carbon (Fd-3m), sodium on a lattice site (Na_C), charge 0, spin 3/2, about Td symmetry, nucleus: C with 4 C at 1.52 to 1.55 Å, 2.28 Å from the atom with the most spin, mean of 12 alike | DD-PBE0 on HSE06 geometries | A_iso(¹³C) 11.8 MHz | anisotropic ¹³C HFC A_aniso (A∥ = A_iso + 2A_aniso) 1.60 MHz | spin density integrated over the atom's Voronoi cell 0.037 electrons
gas-phase protolysis Pt(MeCp)(CH3)(OH)2 + H2O → Pt(MeCp)(OH)3 + CH4 | PBE0-D3(BJ)//ωB97X-D3(BJ) (remark: the same calculation in ωB97M-V missed its lab check on transition metals' reaction enthalpies) | heat of reaction ΔH at 298 K 26.4 kJ mol⁻¹
substitutional carbon on the silicon site in the vicinity of the polar-face 4H-SiC/SiO2 interface, depth 1.4 Å in the 4H-SiC, SiO2 on C-face (000-1), interface 2 | HISS (remark: one site in one model; includes a wider rearrangement of the stack; the same calculation in HSE06 missed its lab check) | (+2/0) charge transition level above the VBM of 4H-SiC 0.81 eV
clean Pt(111) surface, C atom (bonded to 3 H and C; C-C 1.51 Å) of intact adsorbed acetylacetone (enol), 0.94 nm⁻² coverage | RPBE ΔSCF on r2SCAN+rVV10 geometries (remark: its lab check passed, but had no case like this) | EB(C 1s) (EF = 0, calibrated to one experimental line) 284.12 eV
interstitial H near the interface of pseudomorphic Si on Si0.75Ge0.25(001), 4.1 Å into Si0.75Ge0.25 from interface 1, Si coordination 2 (charge +1) and 1 (charge -1) | r²SCAN (remark: one site in one model; shallow levels aren't counted) | stable defect charge at EF − EV = 0, with EV that of Si0.75Ge0.25 1 e | stable charge q at the Si0.75Ge0.25 conduction-band edge Fermi level position -1 e
PH3 adspecies on the Al termination of NiAl(100) | detailed balance with unit sticking on optB88-vdW//rev-vdW-DF2 (remark: the same calculation in rev-vdW-DF2 missed its lab check on binding energies) | log10(kd/s⁻¹) for desorption at 200 °C 6.7 | log10(kd/s⁻¹) for desorption at 300 °C 8.1 | log10(kd/s⁻¹) for desorption at 400 °C 9.1
iridium monosilicide (Pnma), ruthenium diffusing by the vacancy mechanism, Ir sublattice, paired with V_Ir, lattice parameters b < a < c | RPBE on r2SCAN geometries (remark: not checked against measurements) | solute–vacancy binding energy (positive = attractive) 0.04 eV
scission of surface-bound OCCH2CO into surface-bound CH2CO and CO on Ir(100) | r2SCAN+rVV10//rev-vdW-DF2 (remark: not checked against measurements) | surface reaction energy ΔE, each adsorbate in its own cell -1.25 eV
amorphous indium gallium oxide with an atomic In:Ga ratio of 1:2, In atom (bonded to 5 O and 1 H; to 6 O without the defect; 2.10 Å from the defect) at an O vacancy holding one H (charge +1; as H on metal; the missing O was bonded to 2 In and 1 Ga; nearest metals Ga at 1.7 Å, In at 2.1 Å, In at 2.3 Å, Ga at 3.4 Å and Ga at 3.5 Å) | r²SCAN (remark: such values missed their lab check, which had only other elements; a learned potential made the glass) | ¹¹⁵In NQCC (C_Q) 156 MHz | electric field gradient asymmetry parameter 0.21
cubic BN (F-43m), Cu-for-B substitution, charge -1, spin 1/2, about Cs symmetry, nucleus: N with 3 B at 1.49 to 1.51 Å and 1 Cu at 1.81 Å, 1.81 Å from the atom with the most spin | HSE06 | ¹⁴N isotropic hyperfine coupling constant 7.95 MHz | ¹⁴N dipolar HFCC A_dip (A∥ = A_iso + 2A_dip) 5.72 MHz | ¹⁴N nuclear quadrupole coupling constant -1.67 MHz | asymmetry parameter η 0.05 | spin density integrated over the atom's Voronoi cell 0.087 electrons | s-orbital spin population in the atom's PAW sphere 0.004 electrons
substitutional N on an O site near the amorphous HfO2/amorphous InGa3Zn2O8 interface, 5.5 Å from interface 1 in a-HfO2, coordinated by 4 Hf | HSE06 (remark: one site in one model; includes a wider rearrangement of the stack; not converged with the cell's size; this method missed its lab check) | effective Hubbard correlation energy U of the defect at charge +4 0.65 eV | effective Hubbard correlation energy U of the defect at charge +3 -0.58 eV
reaction [Rh(H2O)6]³⁺ + C3H3N2⁻ ⇌ [Rh(C3H4N2)(OH)(H2O)4]²⁺ + H2O in aqueous solution, ligand, in any protonation state: pyrazole | DLPNO-CCSD(T)/CBS//B3LYP-D4 plus ωB97M-V/SMD solvation with no outer waters (remark: the same calculation in ωB97M-V/SMD missed its lab check; the method's mean absolute error on like measurements is 9.5 log units) | lg K for complex formation at 25 °C 36.3
α-arsenic triselenide, cobalt substituting for arsenic (Co_As), 4e site, 3-fold Se coordination, ⟨d⟩ = 2.42 Å | DD-RSH-CAM (remark: a further charge may be stable; this method missed its lab check) | maximum stable charge state 2 e | lowest value of q among the stable charge states -1 e
thermal ALD of Cu on Cu(111) from Cu(acac)2, then (CH3)2NNH2, doses: 10 Pa for 2 s then 100 Pa for 10 s, with 5 s purges, acac: acetylacetonate | a mean-field microkinetic model on optB88-vdW//rev-vdW-DF2 (worse than guessing on published processes) (remark: this model missed its lab check; the precursor already loosens a ligand as it lands; the model has no sink for the precursor's carbon, so any that stays limits growth; saturation is unsure, as dense layers rebuild the surface; no growth of Cu, with solid Cu3N (which is unstable to its elements at 300 °C, and so stands for an impure film) favoured; that may be false, as this functional puts deposition too far uphill) | net Cu gain per ALD cycle at a substrate temperature of 100 °C 0.00 atoms/nm² | net Cu gain per ALD cycle at a substrate temperature of 200 °C 0.00 atoms/nm²
amorphous indium zinc oxide with an atomic In:Zn ratio of 5:1, In atom (bonded to 5 O; 3.46 Å from the defect) at interstitial H (charge -1; as a hydroxyl; nearest metals In at 2.4 Å, In at 2.7 Å, In at 2.8 Å, In at 2.8 Å and Zn at 3.2 Å) | r²SCAN (remark: not checked against measurements; a learned potential made the glass; it may ionize in a larger cell; metals trap two of the electrons, and in HSE06 such forms are almost never as stable as charge +1; includes a lasting rearrangement of the glass; without the cell's charged background, about 0.2 eV higher per unit of positive charge; with the core hole its sign may differ) | initial-state ΔBE(In 1s) vs. the In mean in the defect-free film 0.61 eV | initial-state In 1s core-level binding energy shift relative to the same atom in the defect-free structure 0.47 eV
reaction Pt(CH3)2(CO)2* → Pt(CH3)(CO)2* + CH3* on Si-terminated PtSi(011) (axes b < a < c) precovered with 3.8 N(CH3)2 per nm², supercell area of 1.58 nm² | rev-vdW-DF2 (remark: this method missed its lab check on clean surfaces' barriers) | forward barrier Ea,fwd, referenced to the adsorbed reactant 0.48 eV | energy of the activated complex relative to the reactant in the gas phase -0.25 eV | difference in gas-referenced transition-state energy between the covered and clean surfaces (covered − clean) 0.80 eV